Simulation summary

[DFT (r2SCAN)] AuScGeO5 (space group Cc): calculated bandgap energy = 1.06 eV
[hybrid DFT (HSE06)] HfGeS3 (space group Pnma): calculated bandgap energy = 1.60 eV
[r²SCAN+U] NiSr3O5 (space group Immm): calculated bandgap energy = 0.00 eV
[r²SCAN+rVV10] Pt2TiSiS6 (space group C2/m): calculated bandgap energy = 0.49 eV
[hybrid DFT (HSE06)] BaYO4B (space group P2_1/c): calculated bandgap energy = 6.22 eV
[hybrid DFT (HSE06)] V7NbTe8 (space group P-3m1): calculated bandgap energy = 0.88 eV
[r²SCAN+rVV10] UAu2Te6 (space group P4/nmm): calculated bandgap energy = 0.00 eV
[HSEsol] TiLi3RbS4 (space group P-43m): calculated bandgap energy = 3.91 eV
[r²SCANh] AgTeO3 (space group R3): calculated bandgap energy = 2.42 eV
[hybrid DFT (HSE06)] MgBeO2 (space group R-3m): calculated bandgap energy = 4.76 eV
[DFT (r2SCAN)] Hf2NbO6 (space group P21/c): calculated bandgap energy = 0.00 eV
[r²SCANh] TiPdO4 (space group I-4m2): calculated bandgap energy = 0.72 eV
[GW (G₀W₀@r²SCAN)] BaCsSi2NH6F22 (space group P1): calculated bandgap energy = 10.73 eV
[hybrid DFT (HSE06)] SrN2 (strontium diazenide) (space group I4/mmm): calculated bandgap energy = 0.94 eV
[hybrid DFT (HSE06)] Ag3VO4 (silver orthovanadate) (space group Cmcm): calculated bandgap energy = 2.56 eV
[hybrid DFT (HSE06)] Fr6Te2S (space group I4/mmm): calculated bandgap energy = 2.13 eV
[r²SCAN+U] TlFeO4C (space group Pnma): calculated bandgap energy = 1.85 eV
[DFT (r2SCAN)] TaTiB4 (space group P6/mmm): calculated bandgap energy = 0.00 eV
[r²SCAN+rVV10] NbScF7 (space group Imma): calculated bandgap energy = 1.47 eV
[GW (G₀W₀@r²SCAN)] WAl2O6 (space group P-31m): calculated bandgap energy = 4.12 eV
[HSEsol] Re2CsN5 (space group P321): calculated bandgap energy = 1.40 eV
[hybrid DFT (HSE06)] Fe3MnY4O12 (space group Pc): calculated bandgap energy = 2.65 eV
[r²SCAN+rVV10] RuTiS3 (space group P-1): calculated bandgap energy = 0.51 eV
[DFT (r2SCAN)] CrGe3 (space group Cmmm): calculated bandgap energy = 0.00 eV
[DFT (r2SCAN)] Nb7Ge3 (space group Pnma): calculated bandgap energy = 0.00 eV
[hybrid DFT (HSE06)] Be3Bi2Cl12 (space group Amm2): calculated bandgap energy = 2.94 eV
[hybrid DFT (HSE06)] AlBe2LiO4 (space group P3m1): calculated bandgap energy = 8.89 eV
[r²SCAN+rVV10] SnSe3 (space group P2): calculated bandgap energy = 0.28 eV
[r²SCAN+rVV10] LaSbTe3 (space group Pnma): calculated bandgap energy = 0.79 eV
[hybrid DFT (HSE06)] palladinite (palladium oxide): calculated bandgap energy = 0.97 eV; vs experiment: optical gap = 0.6 eV (298 K, diffuse reflectance)
[r²SCAN+U+rVV10] Mn(O2)(SO4)·4H2O (space group C2/c): calculated bandgap energy = 1.46 eV
[hybrid DFT (HSE06)] Sn5Mg6P12 (space group I-43m): calculated bandgap energy = 0.99 eV